Calculated properties

We ran TPSS on hexagonal Bi2Si3O9 (P63/m) and found that its calculated smallest direct gap is 3.794 eV.